Simulation summary

AlPtNiMn (I-4m2) / r2SCAN / interband ε2 (3 eV): 11 / interband ε2 (5 eV): 7.3
Sc8Se (P-62m) / r2SCAN / bulk modulus: 62 GPa
CeNH (F-43m) / r2SCAN / electrons per atom (filled shells, Ce 5d): 2.0 / band centre from the valence band top (filled shells, Ce 5d): -2.34 eV / electrons per atom (filled shells, Ce 4f): 0.9 / band centre from the valence band top (filled shells, Ce 4f): -0.64 eV / electrons per atom (filled shells, N 2p): 3.8 / band centre from the valence band top (filled shells, N 2p): -1.05 eV
Ag2RbPS4 (I-42m) / r²SCAN+rVV10 / mean Bader basin volume (Rb): 24.2 Å³ / mean Bader basin volume (Ag): 22.2 Å³ / mean Bader basin volume (P): 10.4 Å³ / mean Bader basin volume (S): 25.8 Å³